When P substituting for Si complexed with a vacant N site in β-silicon nitride (charge +1, spin 1/2, on the N site with 3 Si at a mean 1.74 Å, about C1 symmetry, nucleus: N with 3 Si at 1.72 to 1.74 Å, 4.48 Å from the atom with the most spin) is calculated with PBEsol on HSE06 geometries (remark: this charge is never the stable one), the isotropic ¹⁴N hyperfine coupling a is 12.3 MHz, the axial ¹⁴N hyperfine coupling b (A∥ = a + 2b) is 3.10 MHz, the quadrupole coupling eQVzz/h of ¹⁴N is -1.94 MHz and the net spin on the atom (in its Voronoi cell) is 0.063 electrons.